DFT results

Cu₂CaSiTe₄ in I-42m, no. 121; DFT-PBEsol; formation energy -0.35 eV/atom